DFT results

## orthorhombic BeGeN2 [Pna21], native germanium interstitial, in equilibrium with the phases into which the crystal would decompose
r²SCAN with HSE06 band edges results
remark: further charges may be stable
E_form (EF at midgap): 9.29 eV

## monoclinic AlCa3N3 [P21/c], aluminum-on-calcium antisite, site 4e at 0.35 0.72 0.8, in the growth that favours it most
r²SCAN with HSE06 band edges results
remark: further charges may be stable
E_form (EF at midgap): 1.37 eV

## monoclinic Al2La4O9 [P21/c], magnesium-for-aluminum substitution, site 4e at 0.15 0.19 0.62, in the growth that favours it most
r²SCAN with HSE06 band edges results
remark: further charges may be stable
E_form (EF at midgap): -0.01 eV

## orthorhombic LaO9Sb3 [Cmcm], lanthanum-on-antimony antisite, site 4a at 0 0 0, in the growth that favours it most
r²SCAN with HSE06 band edges results
remark: further charges may be stable
E_form (EF at midgap): 4.06 eV

## Sc6TeO12 [R-3], interstitial O, in the growth that favours it most
r²SCAN with HSE06 band edges results
E_form (EF at midgap): 2.45 eV

## Pb2ZrTiO6 [P4mm], Sm on Pb's site, in the growth that favours it most
r²SCAN with HSE06 band edges results
remark: further charges may be stable
E_form (EF at midgap): 0.05 eV

## tetragonal AgAlMg2Se4 [I-42m], interstitial hydrogen atom, in the growth that favours it most
r²SCAN+rVV10 with HSE06 band edges results
remark: further charges may be stable
E_form (EF at midgap): 1.76 eV

## chalcopyrite As2CdGe [I-42d], missing arsenic atom, in the growth that favours it most
r²SCAN+rVV10 with HSE06 band edges results
remark: further charges may be stable
E_form (EF at midgap): 1.65 eV

## MgHg3Te4 [P-43m], Ni on Mg's site, in the growth that favours it most
r²SCAN+rVV10 with HSE06 band edges results
E_form (EF at midgap): 0.64 eV

## monoclinic AgAuCl4 [C2/c], cadmium-for-silver substitution, in equilibrium with the phases into which the crystal would decompose
r²SCAN+rVV10 with HSE06 band edges results
remark: further charges may be stable
E_form (EF at midgap): 0.46 eV

## orthorhombic AsCsSe2 [Pbca], phosphorus-for-selenium substitution, site 8c at 0.02 0.63 0.72, in the growth that favours it most
r²SCAN+rVV10 with HSE06 band edges results
remark: further charges may be stable
E_form (EF at midgap): 1.40 eV

## trigonal CdMg2O3 [P-3m1], missing cadmium atom, in the growth that favours it most
r²SCAN with HSE06 band edges results
E_form (EF at midgap): 1.57 eV

## 1T-S2Ti [P-3m1], chromium-for-titanium substitution, in the growth that favours it most
r²SCAN+rVV10 with HSE06 band edges results
remark: further charges may be stable
E_form (EF at midgap): 0.10 eV

## SnSiSe3 [P21/c], Se on Sn's site, in the growth that favours it most
r²SCAN+rVV10 with HSE06 band edges results
remark: further charges may be stable
E_form (EF at midgap): 1.30 eV

## zinc-blende MgSe [F-43m], Mg vacancy, in the growth that favours it most
r²SCAN+rVV10 with HSE06 band edges results
remark: further charges may be stable
E_form (EF at midgap): 1.81 eV

## monoclinic CdTe2Zn [Cm], missing cadmium atom, site 2a at 0.24 0 0.74, in the growth that favours it most
r²SCAN+rVV10 with HSE06 band edges results
E_form (EF at midgap): 0.70 eV

## α-AgS2Sb [C2/c], antimony-on-sulfur antisite, site 8f at 0.11 0.31 0.41, in the growth that favours it most
r²SCAN with HSE06 band edges results
E_form (EF at midgap): 1.09 eV

## brownmillerite-type Al2Ca2O5, magnesium-for-aluminum substitution, site 4a at 0 0 0.49, in the growth that favours it most
r²SCAN with HSE06 band edges results
remark: further charges may be stable
E_form (EF at midgap): -0.57 eV

## defect zinc-blende P4Si3, native phosphorus interstitial, in the growth that favours it most
r²SCAN with HSE06 band edges results
remark: further charges may be stable
E_form (EF at midgap): 2.54 eV

## gahnite (Al2O4Zn), missing zinc atom, in the growth that favours it most
r²SCAN with HSE06 band edges results
E_form (EF at midgap): 2.29 eV

## hexagonal MoS4Se2W2 [P-6m2], rhenium-for-tungsten substitution, in the growth that favours it most
r²SCAN+rVV10 with HSE06 band edges results
remark: further charges may be stable
E_form (EF at midgap): 0.99 eV

## orthorhombic BiO3Y [Pnma], iron-for-yttrium substitution, in the growth that favours it most
r²SCAN with HSE06 band edges results
remark: further charges may be stable
E_form (EF at midgap): 1.21 eV

## orthorhombic Ba4O10PtTi2 [Cmce], native oxygen interstitial, in the growth that favours it most
r²SCAN with HSE06 band edges results
remark: further charges may be stable
E_form (EF at midgap): 1.65 eV

## Zn7P10 [Fdd2], Ge on P's site, site 16b at 0.05 0.37 0.6, in the growth that favours it most
r²SCAN with HSE06 band edges results
E_form (EF at midgap): 0.58 eV